Al1 Ba1 Ge1 H1 (space group P3m1, no. 156), -0.8% uniaxial deformation along [0001] by GGA-PBEsol => average transverse strain 0.141 %
As2 B1 Ga1 (space group P-4m2, no. 115), -2.4% uniaxial deformation along [110] by GGA-PBEsol => average transverse strain 0.774 %
AlB2-type MgB2, +1.6% uniaxial deformation along [0001] by GGA-PBEsol => average transverse strain -0.130 %
Al1 In1 P2 (space group P-4m2, no. 115), +0.8% uniaxial deformation along [110] by GGA-PBEsol => average transverse strain -0.280 %
CaC2-type YC2, -2% uniaxial deformation along [001] by GGA-PBEsol => average transverse strain 0.160 %
hexagonal GaN, -1% uniaxial deformation along [0001] by GGA-PBEsol (remark: doubtful) => average transverse strain 0.203 %
Al1 In2 N3 (space group I-4m2, no. 119), +3.6% uniaxial deformation along [001] by GGA-PBEsol => average transverse strain -1.341 %
AlB2-type VB2 (space group P6/mmm, no. 191), -0.75% uniaxial deformation along [11-20] by GGA-PBEsol => average transverse strain 0.142 %
Mg1 O3 Zn2 (space group I4/mmm, no. 139), -1.5% uniaxial deformation along [001] by GGA-PBEsol (remark: doubtful) => average transverse strain 0.538 %
shandite-type Ni3Sn2S2 (space group R-3m, no. 166), +1.2% uniaxial deformation along [0001] by GGA-PBEsol => average transverse strain -0.397 %
hexagonal La2O3, -2.4% uniaxial deformation along [0001] by GGA-PBEsol => average transverse strain 0.624 %
wurtzite ZnTe, +1.6% uniaxial deformation along [0001] by GGA-PBEsol => average transverse strain -0.345 %
AlB2-type TaB2 (space group P6/mmm, no. 191), -1.2% uniaxial deformation along [11-20] by GGA-PBEsol => average transverse strain 0.313 %
δ-WC, +1.2% uniaxial deformation along [0001] by GGA-PBEsol => average transverse strain -0.218 %
Be1 Hg1 S2 (space group R3m, no. 160), +2.4% uniaxial deformation along [0001] by GGA-PBEsol => average transverse strain -0.866 %
rutile-type SiO2, +1% uniaxial deformation along [110] by GGA-PBEsol => average transverse strain -0.091 %